Computed values

Task: estimate the r2SCAN+rVV10 result for NbNiSe$_5$ (space group #63).
Answer: avg. Bader charge (Ni) 0.47 e, avg. Bader charge (Nb) 1.68 e and avg. Bader charge (Se) -0.43 e

Q: What does r2SCAN+rVV10 give for TaF5 (space group C2/m)?
A: The bulk/shear modulus ratio is 1.16, the P-wave velocity V$_P$ is 2.72 km s⁻¹, the transverse sound velocity is 1.72 km s⁻¹, the average elastic wave velocity v$_m$ is 1.90 km s⁻¹, the θ$_D$ is 239 K and the minimum lattice contribution to the thermal conductivity is 0.61 W/m-K.

Task: estimate the HSE result for HgZnTe$_2$ (space group #160).
Answer: calculated bandgap 0.8 eV

Task: estimate the r²SCAN result for Ru$_2$HfSi (space group #123).
Answer: ω$_p$ 1.25 eV, root mean square (RMS) electron velocity on the Fermi surface 3.88 ×10⁵ m/s, ρλ 141 ×10⁻¹⁶ Ω m², lowest Drude plasma frequency 1.21 eV, maximum plasma energy ħω_p 1.27 eV and product of resistivity and electron mean free path along the most favourable axis 138 ×10⁻¹⁶ Ω m²

Q: What does r²SCAN give for Sc2ZnC (space group P63/mmc)?
A: The total magnetic moment per atom is 0.0 μB/atom.

Q: What does HSE give for Ca$_2$ScIrO$_6$ (space group #12)?
A: The calculated bandgap is 0.7 eV.

Q: What does r²SCAN give for K3Sr2AmO6 (space group C2/m)?
A: The K 3p orbital occupancy per atom is 5.9, the band center ε_3p − E$_{VBM}$ of occupied K states is -13.14 eV, the Am 6d orbital occupancy per atom is 1.5, the band center ε_6d − E$_{VBM}$ of occupied Am states is -2.73 eV, the Am 5f orbital occupancy per atom is 5.8 and the band center ε_5f − E$_{VBM}$ of occupied Am states is -1.15 eV.

Task: estimate the r²SCAN result for ZrTaB$_2$ (space group #38).
Answer: Im ε$_{inter}$ at ħω = 3 eV 14 and Im ε$_{inter}$ at ħω = 5 eV 13

Task: estimate the r²SCAN result for InNb$_2$S$_4$ (space group #44) (remark: metallic, and in good metals electrons carry most of the heat).
Answer: bulk/shear modulus ratio 1.77, P-wave velocity V$_P$ 4.35 km s⁻¹, transverse sound velocity 2.47 km s⁻¹, average elastic wave velocity v$_m$ 2.75 km s⁻¹, θ$_D$ 291 K and minimum lattice contribution to the thermal conductivity 0.65 W/m-K

Task: estimate the r²SCAN result for La$_3$FeC$_4$ (space group #12).
Answer: maximum spin moment within an atomic sphere 1.17 μ_B

Task: estimate the r²SCAN result for RuAg3Cl2F6 (space group No. 12).
Answer: mean Ag Bader volume 20.3 Å3, mean Ru Bader volume 9.6 Å3, mean Cl Bader volume 26.7 Å3 and mean F Bader volume 13.7 Å3

Q: What does r2SCAN+rVV10 give for Fr$_2$Cu$_2$Cl$_5$ (space group #74)?
A: The spin polarization of the current is -5 %.

Q: What does r²SCAN give for BaCu2Zn2 (space group C2/c)?
A: The elastic constant C$_{46}$ is 7.7 GPa.

Q: What does r²SCAN give for V$_6$AlSb (space group #200)?
A: The CIELAB lightness is 82, the a* (CIELAB colour) is 0.00, the b* value is 2 and the CIELAB chroma C* is 2.

Q: What does r²SCAN give for MgAu3Zn2 (space group P4/mmm)?
A: The calculated fundamental gap including spin–orbit effects is 0.00 eV.

Q: What does r²SCAN give for SrRh$_2$GaSn (space group #129)?
A: The width of the energy range where the principal components of Re ε differ in sign is 0.00 eV and the average interband ε₂ between 800 and 2500 nm is 38.

Task: estimate the r²SCAN result for Zr$_3$Pd$_4$As$_4$ (space group #6).
Answer: G 56.4 GPa, modulus of elasticity in tension 148 GPa, Poisson ratio (ν) 0.32, density 8.27 g/cm^3, bulk modulus 132 GPa and universal anisotropy index A^U 0.20

Q: What does r2SCAN+U+rVV10 give for AgMoBr$_6$ (space group #148)?
A: The ΔE$_f$ is -0.5 eV per atom.

Task: estimate the r²SCAN result for Li$_3$ScTi$_2$S$_6$ (space group #2).
Answer: mean atomic volume 17 Å^3/atom

Q: What does r²SCAN give for La2Pd9In (space group Cmmm)?
A: The absorption cross section per particle volume (C$_{abs}$/V) for a small sphere immersed in water, 400 to 700 nm is 17 μm²/μm³ and the absorption cross section per particle volume (C$_{abs}$/V) for a small sphere immersed in water, 700 to 1350 nm is 4.3 μm²/μm³.

Task: estimate the r2SCAN+rVV10 result for BaGa$_2$SnS$_6$ (space group #15).
Answer: elastic constant C$_{46}$ 10.4 GPa

Q: What does r²SCAN give for PdPtSi (space group #62)?
A: The real part of the dielectric function at 633 nm is -0.68 and the dielectric loss factor ε″ at 633 nm wavelength is 23.

Task: estimate the r²SCAN result for ZrPdAl$_2$ (space group #63).
Answer: mean atomic volume 17 Å^3/atom

Task: estimate the r²SCAN result for YSc$_2$Se$_4$ (space group #63).
Answer: Sc–Se nearest-neighbor distance 2.67 angstrom and Y–Se nearest-neighbor distance 2.85 angstrom